DFT results

With r²SCAN, we obtain for D019 SnTi3 a net moment of 0.00 μB per atom.

With r²SCAN, we obtain for BaCdPb (P63/mmc) a net moment of 0.00 μB per atom.

Calculations on F4Li2Mn (C2/m) with r²SCAN+U yield a net moment of 0.00 μB per atom.

With DD-r²SCANH with spin-orbit coupling, we obtain for AuF4Na (P42/m) an excess of the least direct gap over the band gap by DD-r2SCANH of 0.03 eV.

With r²SCAN, we obtain for CoSbSn (Pmn21) a shear modulus of 46 GPa and a Young's modulus of 119 GPa.

Calculations on Se3TaTl (P63mc) with r²SCAN+rVV10 yield a density of 7.70 g/cm³, a cohesive energy of 4.47 eV/atom and a states at Fermi level of 0.134 per eV per atom.

Calculations on Lu6Ni2Sn (Immm) with PBE yield a density of 9.99 g/cm³, an energy above competing phases of 1 meV/atom, a cohesive energy of 4.61 eV/atom and a states at Fermi level of 0.83 per eV per atom.

With r²SCAN, we obtain for BaSbSc (P4/nmm) a volume of 33.3 Å³ per atom.

With PBE, we obtain for MnO3V (R-3) an energy of formation of -1.97 eV per atom.

Calculations on CuLi2P (F-43m) with r²SCAN yield a net moment of 0.00 μB per atom.

Calculations on B6ScTaZr (Amm2) with r²SCAN yield a density of 7.27 g/cm³, a cohesive energy of 7.05 eV/atom and a states at Fermi level of 0.119 per eV per atom.

With r²SCAN+U, we obtain for AsFeLiO4 (Imma) an energy of formation of -1.78 eV per atom.

With r²SCAN+rVV10, we obtain for Rb2MgSiS4 (I-42m) a strength of the strongest infrared line of 827 km/mol per formula unit, a strength per volume of all the infrared lines of 12.15 km/mol per Å³, a share of the strongest infrared line in the strength of all of 34 % and a highest vibration at Γ, without the longitudinal shift of 510 cm⁻¹.

With r²SCAN+rVV10, we obtain for Ni5Se2Si (I4/mmm) a density of 7.16 g/cm³, an energy above competing phases of -23 meV/atom, a cohesive energy of 4.77 eV/atom and a states at Fermi level of 0.50 per eV per atom.

With HSE06, we obtain for CdFNaO (P4/nmm) a theoretical least direct gap of 3.52 eV.

Calculations on Fe6LiN2Pd (P4/mmm) with a learned potential, which relaxed it where DFT didn't yield a volume, as a learned potential alone relaxes it of 10.99 Å³ per atom, a formation energy, as a learned potential alone relaxes it of -0.142 eV per atom and an energy above rivals, as a learned potential alone relaxes it of 31 meV per atom.